* Ga7P2Bi4Sb (R3m): LDA volume 27 Å^3/atom
* Mg-Zr-Cd compound MgZrCd (P4/nmm): LDA E_f -0.1 eV atom⁻¹